First-principles data

r²SCAN gives Mg6PdAg2 in #164 a N(EF) of 0.30 per eV per atom.

r²SCAN gives Ca2Pt2Ge in C2/c a N(EF) of 0.46 per eV per atom.

r²SCAN gives Y4MgRuCu2 in #166 a N(EF) of 0.70 per eV per atom.

r²SCAN gives CaY2Mg2 in #63 a N(EF) of 0.83 per eV per atom.

r²SCAN gives Zr6MnSb2 in P-62m a N(EF) of 0.56 per eV per atom.

r²SCAN predicts that BaMg5Pd2 in #71 has a N(EF) of 0.55 per eV per atom.

r²SCAN gives Hf4CoRh3 in I4/mmm a N(EF) of 0.72 per eV per atom.

r²SCAN+rVV10 predicts that Ba2IrSbN in #123 has a N(EF) of 0.30 per eV per atom.

r²SCAN predicts that Zr3Se4 in Cmmm has a N(EF) of 0.56 per eV per atom.

r²SCAN+rVV10 gives CuPd2Te6 in #162 a N(EF) of 0.54 per eV per atom.

r²SCAN predicts that Ti7GaN2 in #225 has a N(EF) of 0.74 per eV per atom.

r²SCAN predicts that Na3MnZr2Se6 in #12 has a N(EF) of 0.30 per eV per atom.

r²SCAN gives MnPd2Pt5 in #139 a N(EF) of 0.87 per eV per atom.

r²SCAN gives NbNi2Ir in #123 a N(EF) of 0.33 per eV per atom.

r²SCAN+U predicts that BaU4O10 in #139 has a N(EF) of 0.20 per eV per atom.

r²SCAN+rVV10 predicts that LaY4Se6 in #63 has a N(EF) of 0.33 per eV per atom.